Mn2CrO5 in P2/c by r²SCAN+U -> energy above hull (E_hull) 42 meV/atom, mass per unit volume 5.02 g/cc
Sr2AlSbO6 in Fm-3m by DFT-r2SCAN -> energy above hull (E_hull) 0.0 meV/atom, cohesive energy per atom 5.46 eV atom⁻¹, mass per unit volume 5.94 g/cc, formation energy with SOC -2.781 eV atom⁻¹